When Au4N3Br2Cl (space group C2, #5) (-3% uniaxial strain along [100]) is calculated with r2SCAN, the a-axis lattice constant is 11.11 Å, the b-axis lattice constant is 5.342 Å, the c lattice constant is 8.094 Å, the calculated density is 8.669 g/cc, the average nearest-neighbor distance is 2.154 Å and the shortest N nearest-neighbour distance is 1.997 Å.
When InAl2AsP2 (space group Cm, #8) is calculated with LDA (remark: doubtful: it includes the strain energy of another functional's geometry), the heat of formation is -0.44 eV per atom.
We ran PBEsol on Ba3RhNbO7 (space group I4mm) (+2.4% biaxial strain in the (100) plane, other dimensions held) (remark: doubtful) and found that its near-Fermi-level density of states (DOS, window half-width ≈ 0.4 eV) is 0.236 states/eV per atom.
We ran PBEsol on BeZnSTe (space group Cm, #8) (-1.6% biaxial strain in the (001) plane) and found that its conduction-band effective mass is 0.36 m0.
We ran PBE+D3(BJ) on ZrMoS4 (space group P-6m2) (-0.8% uniaxial strain along [0001]) (remark: doubtful) and found that its near-Fermi-level density of states (DOS, window half-width ≈ 0.2 eV) is 0.175 states/eV per atom.
When a 2D sheet of ZrSnSSe3 (+3.6% uniaxial strain along a shortest lattice vector, other dimensions held) is calculated with vdW-DF-C09, the E_strained − E_unstrained is 9.408 meV per atom and the in-plane uniaxial stress (+ tensile, − compressive) is 1.878 N/m.
When RuCo2NiSi8 (space group R3m, #160) is calculated with MACE-MPA-0 (machine-learned potential) (remark: without LO-TO splitting), the highest optical phonon frequency at Γ is 350 1/cm.
When La2FeAlO6 (space group I4/m) (-3% biaxial strain in the (110) plane) is calculated with PBE, the c lattice constant is 7.525 Å.
When Ag3In3BiSb (space group Pmm2, #25) is calculated with PET-OMAD-S (machine-learned potential), the heat of formation is 0.07 eV per atom.
We ran MACE-MPA-0 (machine-learned potential) on tetragonal WO3 (space group P4/nmm, #129) and found that its Voigt–Reuss–Hill shear modulus is 94.65 GPa, its E_VRH is 240.3 GPa, its single-crystal elastic constant C11 is 329.5 GPa, its single-crystal elastic constant C12 is 199.3 GPa, its single-crystal elastic constant C13 is 83.91 GPa and its single-crystal elastic constant C33 is 235.6 GPa.
We ran r2SCAN on MgZnO2 (space group R-3m, #166) (+1% uniaxial strain along [0001]) and found that its static dielectric constant ε0 is 16.2.
When PtCuSn2 (space group P-3m1, #164) is calculated with PBE (remark: doubtful: it includes the strain energy of another functional's geometry), the heat of formation is -0.23 eV per atom.
We ran B3LYP on Ge2Sc2Te5 (space group P-3m1, #164) (+1.5% uniaxial strain along [0001]) and found that its theoretical band-gap energy is 1.53 eV.
When InBPAs (space group P3m1, #156) (-0.8% biaxial strain in the (10-10) plane) is calculated with PBEsol, the average volume per atom is 18.9 Å3/atom.
We ran MACE-MPA-0 (machine-learned potential) on NbRuSi (space group F-43m, #216) (remark: without LO-TO splitting) and found that its highest optical phonon frequency at Γ is 271 1/cm.
When CdCl2 (space group R-3m, #166) is calculated with vdW-DF-C09, the lowest ω_opt(Γ) (< 0 if imaginary) is 140.7 1/cm.
When Ta2NbCrN4 (space group P3m1, #156) (-1.5% biaxial strain in the (11-20) plane) is calculated with PBE, the a-axis lattice constant is 3.129 Å, the c lattice constant is 11.42 Å, the calculated density is 9.495 g/cc, the average nearest-neighbor distance is 1.943 Å, the shortest Cr nearest-neighbour distance is 1.858 Å and the longest Cr–X distance (X = first-shell neighbor) is 1.933 Å.
When GaAl2P2Sb (space group P3m1, #156) is calculated with r2SCAN, the single-crystal elastic constant C33 is 160.3 GPa, the single-crystal elastic constant C44 is 37.83 GPa, the νH is 0.249, the empirically estimated Vickers hardness is 6.676 GPa, the polycrystalline P-wave velocity is 6.010 km/s and the polycrystalline transverse sound velocity is 3.473 km/s.
We ran PBEsol on Ca3Mg3Gd2 (space group R-3m) (+2.4% biaxial strain in the (0001) plane) and found that its a-axis lattice constant is 5.726 Å, its c lattice constant is 27.28 Å, its calculated density is 3.265 g/cc, its average nearest-neighbor distance is 3.268 Å, its shortest Ca nearest-neighbour distance is 3.448 Å and its longest Ca–X distance (X = first-shell neighbor) is 3.883 Å.
When TaVO4 (space group Pmn21, #31) is calculated with PBEsol, the net spin moment is 0.32 Bohr magnetons per atom.
When CaCu2O2 (space group I41/amd, #141) (+2% biaxial strain in the (001) plane) is calculated with PBE, the theoretical band-gap energy is 1.65 eV.
When Mg2SSe (space group P-4m2, #115) (+1% uniaxial strain along [110]) is calculated with GW (G0W0 from PBE), the theoretical minimum direct band gap is 4.337 eV.
When CrSeO3F (space group P21/c, #14) is calculated with PBE+U, the maximum atom-resolved spin moment is 2.930 μ_B.
We ran PBE on ZrN (space group Fm-3m, #225) (on the lattice of TiN) and found that its near-Fermi-level density of states (DOS, window half-width ≈ 0.2 eV) is 0.255 states/eV per atom and its avg. Fermi velocity vF is 12.31 10⁵ m/s.